First-principles data

1. In4Ga3P2As5 [R3m, #160], -1.2% biaxial strain in the (0001) plane: DFT (PBE) cell parameter a 4.144 Å, c 72.76 Å, density 5.086 g cm⁻³, mean nearest-neighbour distance 2.527 Å, minimum distance from Ga to its nearest neighbors 2.479 Å, maximum distance from Ga to its first-shell neighbors 2.523 Å
2. Al8C3Si3 [Cm, #8]: DFT (PBE) cell parameter a 18.90 Å, unit-cell parameter b 3.156 Å, c 7.516 Å, density 2.502 g cm⁻³, mean nearest-neighbour distance 2.153 Å, conventional unit cell angle β 95.81 °